Computed values

We ran rev-vdW-DF2 on CpH adsorbed on Ir(100) and found that its smallest bond length between C of the adsorbate and Ir of the surface is 2.14 angstrom and its length of the longest C-C bond within the adsorbed species is 1.53 angstrom.